| formula | space group | case | functional | remark | result |
|---|---|---|---|---|---|
| gaseous MoHF5 | - | name: pentafluorohydridomolybdenum | G0W0@ωB97X-D3(BJ)//ωB97X-D3(BJ) | not checked against measurements | ionization energy of occupied level 1, counted from the highest, degenerate levels grouped 13.1 eV; ionization energy of occupied level 2, counted from the highest, degenerate levels grouped 14.7 eV; ionization energy of occupied level 3, counted from the highest, degenerate levels grouped 15.3 eV; ionization energy of occupied level 4, counted from the highest, degenerate levels grouped 15.7 eV; ionization energy of occupied level 5, counted from the highest, degenerate levels grouped 16.4 eV; ionization energy of occupied level 6, counted from the highest, degenerate levels grouped 17.2 eV |
| t-HfO₂ | - | Er_Hf | DFT-HSE06 | not checked against measurements | maximum stable charge state 1 e; minimum stable charge state -1 e |
| zincblende GaAs | - | Ni_Ga, neutral charge state, spin magnetic moment 3 μ_B | HSE06 (partly with r²SCAN force constants) + T-matrix | not checked against measurements; leaves out scattering by the defect's spin or reorientation; from a small supercell, whose images affect the defect strongly | lowest resonant phonon-scattering frequency, sharp or broad, from the scattering phase shifts 1.3 THz |
| homogeneous gas-phase protolytic reaction between GeCl₃F and HF producing GeCl₂F₂ and HCl | - | - | CCSD(T)//ωB97X-D3(BJ) | the same calculation in ωB97M-V missed its lab check on activation energies; its basis overbinds saddles with such heavy atoms, so the barrier is probably too low | ΔH‡(298 K) relative to separated reactants on the singlet surface 109.7 kJ mol⁻¹ |
| hydrogen-covered GaN(0001̄) | - | reaction B(C2H5)3(g) + H* → B(C2H5)2* + C2H6(g) (exchange with a surface group; the molecule's C atom bonds to the surface group's H atom, and the rest of the molecule stays on the surface) at a surface N atom, 0.75 ML H coverage, 1.05 nm² surface cell | HSE06-D3(BJ)//r²SCAN+rVV10 | not checked against measurements | E_a from the adsorbed state 2.22 eV; ΔE_TS with reactants at infinite separation as reference 1.41 eV; reverse activation energy from the adsorbed products 2.86 eV; E_a,overall incl. desorption (largest energy increase from any state to a later one) 2.22 eV |
| amorphous HfO2 on amorphous In2O3 | - | O atom (bonded to 1 Hf at 2.06 Å and 2 In at 2.08 to 2.12 Å; 2.6 Å from the defect's centre; 0.5 Å into the amorphous HfO2 from the interface) at an O vacancy with added F (charge +1; 2.3 Å into the amorphous HfO2 from the interface) in a stack | r²SCAN ΔSCF on HSE06 geometries | atoms' shifts narrowly missed their lab check; one small model of the interface; includes this model's interface dipole | O 1s core-electron binding energy shift (ΔCEBE), zeroed at the interior average of the amorphous In₂O₃ film without the defect 0.63 eV |
| bilayer of α-In2Se3-type Ga2Te3 (fourfold side up) on α-In2Se3-type Ga2Te3 (fourfold side down) in AbBcA AcBbA stacking | - | stacking listed bottom to top, anions in uppercase | DFT (LDA) | not checked against measurements; rough, as the gap is nearly or fully closed; a layer's own planes slip at some shifts, so it may keep its form only by symmetry | interlayer distance between facing atomic planes 3.940 Å |
| bare AlN film surface, (101̄0) orientation | - | reaction TiCl4 → TiCl3* + Cl* (dissociative adsorption), A = 0.93 nm² per surface cell | r²SCAN+rVV10 | other bonds change too | ZPE correction to the reaction energy, separated reactants → product 0.00 eV |
| amorphous In-Zn oxide (In:Zn = 2:1) | - | O atom (neighbours In at 2.11 Å (which has 5 O), In at 2.17 Å (6 O), In at 2.26 Å (5 O), Zn at 2.27 Å (5 O)), defect-free, quenched sample 5, 1 eV broadening, energy scale calibrated to ZnO's measured peak | LAK with a full core hole on r²SCAN geometries | not checked against measurements; a learned potential made the glass | σ_peak (O K-edge absorption, 1st of 2 peaks) 0.95 Mb; O K-edge absorption cross section at the 2nd of 2 peaks 0.80 Mb |
| NiAl | Pm-3m | Zr migration by the vacancy mechanism, starting from Zr on Ni's site and a vacancy of Ni, whose lowest pair has Zr moved to Al's site | DFT-r2SCAN | this method missed its lab check; an upper bound | activation energy of diffusion at a fixed vacancy concentration 2.32 eV |
| Si(111):F with one F per top Si | - | etch step (*Si)SiF3 + Cl(g) → *Si• + SiClF3(g) (Cl• breaking the last Si-Si back bond; once the site has reacted with 2 F2), surface area of 1.15 nm² per cell | RPBE//r²SCAN+rVV10 | r2SCAN+rVV10 missed its lab check on barriers; an adsorbed atom starts beneath the surface; semilocal DFT tends to lower or remove radicals' barriers; without the halogen atom's spin-orbit coupling | saddle-point energy relative to the separated reactants 0.18 eV |
| Co | Fm-3m | kink in the B step (close-packed, with a triangular microfacet) on the (111) surface, unreconstructed, from the vicinal (13 15 7) surface with kinks 8.6 Å apart and terraces 7.1 Å wide, for the Co atom with 6 neighbours within 2.94 Å | DFT-PBEsol | - | atomic shift from the bulk-truncated position perpendicular to the vicinal plane (positive toward the vacuum) -0.15 Å; average bond length change relative to bulk -2.9 %; occupied d-band center relative to the Fermi level -2.04 eV; local magnetic moment 1.88 μB |
| amorphous indium gallium oxide with an atomic In:Ga ratio of 1:2 | - | O atom (bonded to 2 In and 2 Ga; 3.12 Å from the defect) at an O vacancy holding two H (charge +2; as one H on metal and a hydroxyl; the missing O was bonded to 2 In and 1 Ga; nearest metals Ga at 1.9 Å, In at 2.7 Å, Ga at 3.0 Å, Ga at 3.2 Å and In at 3.4 Å) | HSE06 on r²SCAN geometries | such values missed their lab check; a learned potential made the glass | C_Q(¹⁷O) 3.27 MHz |
| wurtzite GaN co-doped with Li (4.17% of cation sites) and Ta (4.17% of cation sites) | - | zero stress, one Ga₄₄Li₂Ta₂N₄₈ special quasirandom structure (SQS) | r²SCAN+rVV10 | - | average QTAIM atomic charge of Ga 1.67 e; average QTAIM atomic charge of Li 0.88 e; average QTAIM atomic charge of Ta 2.52 e; average QTAIM atomic charge of N -1.67 e |
| sinoite (Si₂N₂O) | - | substitutional vanadium on the Si site, charge 0, spin 1/2, about C1 symmetry, nucleus: N with 2 Si at 1.71 to 1.72 Å and 1 V at 1.84 Å, 1.84 Å from the atom with the most spin | DD-PBE0 on HSE06 geometries | - | a_iso(¹⁴N) -6.96 MHz; nitrogen-14 anisotropic hyperfine parameter (A∥ − a)/2 -1.58 MHz; Voronoi atomic spin population ρ -0.006 electrons |
| hydroxylated anatase TiO₂(001) surface (4.7 terminal OH/nm²) | - | Si atom (in H2ISi; bonded to 2 H and I, and to O of the surface) of reacted SiH2I2 (split into H2ISi (on O) and I (on Ti)), coverage 0.78 × 10¹⁴ cm⁻² | r²SCAN ΔSCF on r²SCAN+rVV10 geometries | its lab check passed, but had no case like this; the real surface's full reconstruction is left out; other products may be lower | Si 2p3/2 core-level binding energy (CLBE, from the surface's pre-adsorption vacuum level, aligned to one measured peak) 106.74 eV |
| gas-phase reaction Cu(iPr-amd)2 → Cu(iPr-amd) + iPr-amd | - | iPr-amd: N,N'-diisopropylacetamidinato | a collision-limit estimate on r²SCAN-D4//PBE0-D3(BJ) | not checked against measurements | log10 of an upper bound on the high-pressure rate constant in s⁻¹ at 400 °C -1.1 |
| elementary step SiH₃Cl* → SiH₃* + Cl* on CoSi₂(111) (Si termination) with acac pre-adsorbed at 3.4 per nm² | - | 1.49 nm² cell, acac: acetylacetonate | RPBE//rev-vdW-DF2 | the layer has a lower arrangement that the search missed; the surface itself rearranges; the layer rearranges into a higher form than its reference, and a lower one may exist; only an estimate, as no saddle converged; the reactant is unbound in this method, so this means little | E_a from the adsorbed reactant 1.56 eV |
| TiCpCl3 adsorbed on Si/Ti-terminated C54-TiSi2(131) (axes a < b < c) | - | - | r²SCAN+rVV10//rev-vdW-DF2 | the same calculation in rev-vdW-DF2 missed its lab check; some starts fell apart, so it may be short-lived | adsorbate binding energy (negative = attractive) -2.91 eV; E_f (vs. Ti(s), CH₄(g), HCl(g), H₂(g)) -1.34 eV |
| bare, unpassivated (111) Cu₂O | - | C atom (bonded to O and 2 C; one of 2 alike) of intact adsorbed acetylacetone (enol), coverage 0.81 × 10¹⁴ cm⁻² | r²SCAN on r²SCAN+rVV10 geometries | another termination may be more stable; the surface is metastable, as it has a lower form; includes a rearrangement of the slab | C Bader charge (ground state) 0.77 e; spread of initial-state C 1s binding-energy shifts over like sites (maximum minus minimum) 0.11 eV |
| Ge dangling bond (backed by three Si) with added Cl near the interface of SiO2 on relaxed Si0.75Ge0.25(001) | - | 0.6 Å deep in Si₀.₇₅Ge₀.₂₅, measured from interface 2 | DFT-HSE06 | one site in one model; one charge is only metastable; a lower structure may be missing; this method missed its lab check | E_t − E_v (+2/0), Si₀.₇₅Ge₀.₂₅ -1.01 eV |
| near-interface V_In at the cation-terminated In₀.₅Ga₀.₅As(001)/Al₂O₃ interface | - | 6.4 Å into the In0.5Ga0.5As from interface 2, the lower cation-terminated (001) face of In0.5Ga0.5As against Al2O3, at a site bonded to 4 As | DFT-HSE06 | one site in one model | total spin magnetic moment (q = -3) 0.00 μB; d_min(As–As) across the vacancy, q = -3 3.39 Å |
| reaction CH3C(CH2)CH2* → tmm* + H* on Hf/N-terminated HfN(100) | - | tmm: trimethylenemethane | rev-vdW-DF2 | not checked against measurements | surface reaction energy ΔE, each adsorbate in its own cell -0.09 eV |
| HfO₂:Sc,H (antipolar Pbca, Sc = 6.25% of cations, H = 3.12% of anions) | - | zero stress, one Hf₃₀Sc₂O₆₂H₂ special quasirandom structure (SQS) | DFT-r2SCAN | not checked against measurements | relative energy (polar Pca2_1 phase = 0) -14.2 meV per formula unit |